Computed values

Formula; Case; Functional; Remark; Ru-N distance in the transition state (breaking bond) [Å]; Magnitude of the transition state's imaginary frequency (rigid slab) [cm-1]; Net Bader charge on the adsorbate in the transition state [e]; Zero-point correction to the forward barrier [eV]
reaction Ru(CH3NC(CH3)NCH2)(Me-amd)(CO)2* → Ru(Me-amd)(CO)2* + CH3NC(CH3)NCH2* on Ru/Si-terminated CsCl-type RuSi(110); Me-amd: N,N'-dimethylacetamidinate; rev-vdW-DF2; -; 2.78; 128; -1.04; -0.04
the reaction Ru(CH3NC(CH3)NCH2)(Me-amd)(CO)2* → Ru(Me-amd)(CO)2* + CH3NC(CH3)NCH2* on Ru(10-15); Me-amd: N,N'-dimethylacetamidinate; rev-vdW-DF2; further bonds break past the saddle; 2.28; 55; -1.38; 0.00